- monoclinic HfO2 (space group P21/c), La on Hf's site next to W on Hf's site, charge -2, spin 3/2, about C1 symmetry, nucleus: Hf with 7 O at 2.06 to 2.19 Å, 3.2 Å from the atom with the most spin: DD-PBE0 on HSE06 geometries net spin on the atom (in its Voronoi cell) 0.006 electrons
- (101) surface of α-cristobalite SiO2 with 4.9 Q³ silanols/nm², those unreacted O-H bonds that were held in place (4 per cell) around the step O-HfI3* + H2S → O-HfI2(SH)* + HI (earlier: HfI4 binds at O-H and loses I as HI), lateral cell size 1.6 nm²: finite-field PBEsol (remark: not checked against measurements; the product may have lower forms; each bond is taken as a local mode) summed infrared intensity of their stretches (after the step, field normal to the surface) 242 km/mol